Calculated properties

We ran r2SCAN on Mg2Nb3W5 [P4/nmm] and found that its computed energy band gap is 0.00 eV. We ran r2SCAN+rVV10 on trigonal MgSb2Te4 [P-3m1] and found that its bulk elastic modulus is 30 GPa. When tetragonal CuZn2GaS4 [I-4] (non-spin-polarized) is calculated with r2SCAN+rVV10, the computed energy band gap is 1.66 eV. When monoclinic Ti5V2N8 [C2/m] (double counting: following, bands: r2scan, kelvin: 600) is calculated with r2SCAN+DMFT at 600 K, paramagnetic, the band gap of the paramagnetic state from DMFT is 0.0 eV. When the (112) surface of ErCoO3 [Pnma] (no spin) is calculated with r2SCAN+rVV10, the surface energy σ is 2.13 J/m2. When AgPtAuO2 [C2/m] is calculated with r2SCAN, the volumetric mass density is 13.03 g/cc, the cohesive energy is 3.90 eV per atom and the DOS(E_F) is 0.162 per eV per atom. When cubic VGe [P2_13] is calculated with r2SCAN+DMFT at 600 K with a fixed double counting, paramagnetic, the band gap of the paramagnetic state from DMFT is 0.0 eV, the mass enhancement m*/m from DFT+DMFT is 1.26, the Sommerfeld coefficient γ per formula unit from DMFT is 2.8 mJ/(mol K²), the DMFT instantaneous local magnetic moment is 1.86 Bohr magnetons and the long-time μ_loc (DMFT) is 0.17 Bohr magnetons. We ran r2SCAN on orthorhombic LiMn4Pt3 [Pmmm] and found that its net magnetic moment μ is 0.00 μB/atom. We ran r2SCAN on orthorhombic Cu7Sn [Pmmn] (non-spin-polarized) and found that its volumetric mass density is 9.18 g/cc, its cohesive energy is 3.78 eV per atom and its DOS(E_F) is 0.289 per eV per atom. When hexagonal FrHgSb [P6_3/mmc] is calculated with r2SCAN+rVV10, the net magnetic moment μ is 0.00 μB/atom. We ran r2SCAN on orthorhombic Mn5FeAl3B6 [Amm2] and found that its enthalpy of formation is -0.39 eV per atom. When rhombohedral Li3C2I [R3m] is calculated with diffusion Monte Carlo on cohesion (with LDA's fixed nodes), the atomisation energy per atom calculated with diffusion QMC is 3.99 eV per atom. When Ag2NiCrF7 weberite is calculated with r2SCAN+U, the bulk elastic modulus is 88 GPa. We ran r2SCAN+U on trigonal Na2BaMn(PO4)2 [P-3m1] and found that its largest site-resolved magnetic moment is 4.27 Bohr magnetons, its net magnetization is 0.00 T and its energy of the lowest non-ferromagnetic order relative to the ferromagnetic state is -2 meV per magnetic atom. When ZrB3 [C2/m] is calculated with a learned potential, on a structure that the potential relaxed and DFT didn't, the mean atomic volume of the structure optimised with a machine-learned potential and not with DFT is 9.33 Å³/atom, the formation energy from a machine-learning potential on its own relaxed structure without DFT relaxation is -0.693 eV per atom and the ΔE_MLIP vs. competing phases (MLIP-relaxed, not DFT-relaxed) is 116 meV/atom. We ran r2SCAN+rVV10 on monoclinic SnSi2O5 [C2] and found that its cell volume per atom is 13.6 Å³/atom. When monoclinic NiTiSiO5 [C2/m] is calculated with r2SCAN+U, the largest site-resolved magnetic moment is 1.70 Bohr magnetons, the net magnetization is 0.00 T and the energy of the lowest non-ferromagnetic order relative to the ferromagnetic state is -2 meV per magnetic atom. We ran QSGW on RbK2P [Fm-3m] and found that its computed energy band gap is 2.68 eV. When rhombohedral ZrTa2C2 [R-3m] is calculated with r2SCAN, the volumetric mass density is 11.77 g/cc, the energy above the lowest-energy combination of other phases is 96 meV/atom, the cohesive energy is 8.09 eV per atom and the DOS(E_F) is 0.30 per eV per atom. We ran r2SCAN+U on tetragonal Fe8Ti3O16 [I-42d] and found that its volumetric mass density is 4.56 g/cc and its energy above the lowest-energy combination of other phases is 118 meV/atom. We ran r2SCAN+U on rhombohedral BiMnO3 [R3] and found that its largest site-resolved magnetic moment is 3.84 Bohr magnetons, its net magnetization is 0.75 T, its absolute spin polarisation at the Fermi level is 100 % and its energy of the lowest non-ferromagnetic order relative to the ferromagnetic state is 86 meV per magnetic atom. As measured, BiMnO3 (monoclinic perovskite, C2) has an ordered moment of 3.2 μB (for Mn, 20 K, neutron powder diffraction). As measured, BiMnO3 (phase not stated) has a saturation moment per atom of 0.72 μB (polycrystal, bulk). When cubic TiCoRhIn [F-43m] (double counting: fixed, bands: r2scan, kelvin: 600) is calculated with r2SCAN+DMFT at 600 K with a fixed double counting, paramagnetic, the band gap of the paramagnetic state from DMFT is 0.0 eV, the maximum persistent local magnetic moment along one axis in the paramagnetic state (DMFT) is 0.65 Bohr magnetons and the largest instantaneous local magnetic moment along one axis from DMFT is 1.53 Bohr magnetons. When HfV2O5 [P21/c] is calculated with r2SCAN+U+rVV10 (remark: the magnetic order is undecided), the largest site-resolved magnetic moment is 1.45 Bohr magnetons, the net magnetization is 0.00 T and the energy of the lowest non-ferromagnetic order relative to the ferromagnetic state is -14 meV per magnetic atom. We ran r2SCAN on trigonal CaIr3 [P3m1] and found that its cell volume per atom is 17.1 Å³/atom.